Calculated properties

* thermally activated (plasma-free) ALD of NiAl on NiAl(100) with Al termination, exposures in the order Ni(CO)<sub>4</sub>, Al(CH<sub>3</sub>)<sub>3</sub>, H<sub>2</sub>, doses: 10 Pa for 2 s then 100 Pa for 10 s then 100 Pa for 10 s, with 5 s purges: a mean-field microkinetic model on RPBE//rev-vdW-DF2 (worse than guessing on published processes) (remark: this model missed its lab check; growth from the precursor alone may be false; the model has no sink for the precursor's carbon, so any that stays limits growth; saturation is unsure, as dense layers rebuild the surface; no growth of NiAl, with solid C favoured; that may be false, as this functional puts deposition too far uphill; the precursor alone deposits more if its residues can form a compound) net number of Al atoms deposited per unit area per cycle at 300 °C 0.038 atoms/nm², net number of Ni atoms deposited per unit area per cycle at 300 °C 0.023 atoms/nm²
* HBr-induced splitting of GaCl<sub>2</sub>(H<sub>2</sub>O)-AsH<sub>2</sub> (GaAs model cluster) at its Ga–As bond under aqueous conditions, explicit solvation by 3 further H2O, 1 mol/L etchant with its constituents already together, a pathway other than the lowest identified, initiated by coordination of the new group to the metal: LC-ωPBE-D3(BJ)/SMD//B3LYP-D4 (remark: this method missed its lab check; the metal has fewer neighbors than in many solids, so may react far more easily than its film; the metal may hold too few waters; ωB97M-V's barriers on metals are below measured ones) Gibbs free energy barrier at 25 °C (largest rise from the reactants or any preceding minimum) 29.8 kJ mol⁻¹
* a-InGaZnO<sub>4</sub> at a low density of 4.75 g/cm³, In atom (bonded to 5 O; 3.76 Å from the defect) at two interstitial H from a split H2 (charge 0; as one H on metal and a hydroxyl; the metals nearest to either H are Zn at 1.9 Å, In at 1.9 Å, Ga at 2.4 Å, In at 2.5 Å and Zn at 3.2 Å): LAK on r2SCAN geometries (remark: such values missed their lab check, which had only other elements; a learned potential made the glass) ¹¹⁵In C_Q -174 MHz
* gaseous Cu(dmae)2, name: bis(2-dimethylaminoethoxo)copper: ωB97M-V//ωB97X-D3(BJ) (remark: not checked against measurements; far from the other functionals) vertical ionization potential 7.26 eV
* non-crystalline Ga-Zn oxide of metal composition Ga:Zn = 1:5, Zn atom (bonded to 4 O; 3.05 Å from the defect) at an O vacancy holding two H (charge +2; as one H on metal and a hydroxyl; the missing O was bonded to 1 Ga and 3 Zn; nearest metals Ga at 1.7 Å, Zn at 2.1 Å, Zn at 2.1 Å, Zn at 2.3 Å and Zn at 3.4 Å): HSE06 on r2SCAN geometries (remark: such values missed their lab check; a learned potential made the glass) ⁶⁷Zn quadrupole coupling constant (C_Q) 25.3 MHz
* Ti(0001)-supported Re2 cluster, lowest total energy among the structures sampled, no cluster-surface reaction: RPBE (remark: the same calculation in r2SCAN+rVV10 missed its lab check; the slab's magnetism may be an artefact) E<sub>b</sub> = [n E<sub>adatom</sub>/slab − E<sub>cluster</sub>/slab − (n − 1) E<sub>slab</sub>]/n 0.09 eV, binding energy of one atom to the rest of the adsorbed cluster, relative to an isolated adatom (positive if bound) 0.17 eV, energy per atom relative to the bulk metal 1.06 eV, average binding energy per atom of the supported cluster, free-atom reference (positive = bound) 5.98 eV
* initially bare W(110), then modified (added O: 4.7 per nm²), recoil ejection of WO2 from the surface, kick along the outward normal to the group WO2 as a whole with ligands that it shared with its neighbours, which has 10 W-W and 4 O-W bonds to the surface and whose W lies 1.15 Å below the highest atom, 0.85 nm² cell at 0 K: PBEsol on r2SCAN geometries (remark: the same calculation in r2SCAN missed its lab check on differences between elements' cohesive energies) unrelaxed removal energy of neutral WO<sub>2</sub> (all atoms fixed) 16.93 eV
* Si<sub>2</sub>H<sub>6</sub>* on TaSi<sub>2</sub>(10-12) (Si-terminated) with 15.7 F per nm² pre-adsorbed, 1.53 nm² of surface per periodic cell: rev-vdW-DF2 (remark: this method missed its lab check on clean surfaces; the surface itself rearranges; the layer rearranges into a lower form than its reference; it may split as it lands; the layer has a lower arrangement that the search missed; the search may have missed a lower arrangement of the layer; may include a further rebuilding of the surface) energy of adsorption (negative = exothermic) -0.42 eV
* α-cristobalite SiO2(101) with 4.9 OCH3 per nm², Al atom (in CH3AlCl; bonded to C and Cl, and to 2 O of the surface) of reacted AlMe2Cl (split into CH3AlCl (on O) and C2H6 (with CH3 from the slab, with no bond to the surface)), coverage 0.61 per nm²: r2SCAN+rVV10 (remark: other products may be lower) Al-C bond distance 1.94 Å, Al-Cl bond distance 2.15 Å, shortest Al(adsorbate)–O(surface) bond length 1.73 Å, d<sub>max</sub>(Al–O_surf) 1.98 Å, height along the surface normal, measured from the adsorbate-free slab's topmost heavy atom -0.1 Å
* anatase TiO<sub>2</sub> (space group #141), interstitial Ag diffusion, path: the lowest for long-range travel, charge +2: DFT-HSE06 (remark: not checked against measurements) migration barrier 1.05 eV, pressure derivative of the migration barrier, dE_m/dP 4.2 Å3
* BN (space group #216), Si<sub>B</sub>–Va<sub>N</sub> pair, charge 0, spin 1, about C3v symmetry, nucleus: B with 3 N at 1.54 to 1.56 Å and 1 Si at 2.18 Å, 2.18 Å from the atom with the most spin, mean of 3 alike: DFT-HSE06 e²qQ/h for ¹¹B 0.47 MHz, quadrupolar asymmetry parameter η<sub>Q</sub> 0.12, local spin population from Voronoi analysis 0.357 electrons, PAW-sphere s spin population of the atom 0.039 electrons, net p-electron spin within the atom's projector augmented-wave sphere 0.187 electrons
* the reaction Ni(CH2CHCH2)2* → Ni(CH2CHCH2)(CH2CHCH)* + H* on Si-terminated NiSi2(111) precovered with 15.6 Ni per nm², 1.15 nm² cell: r2SCAN+rVV10//rev-vdW-DF2 (remark: the same calculation in rev-vdW-DF2 missed its lab check on clean surfaces' barriers; an adsorbed state may be short-lived; the barrier may be too low, as DFT didn't follow the whole path) activation energy from the adsorbed reactant 0.48 eV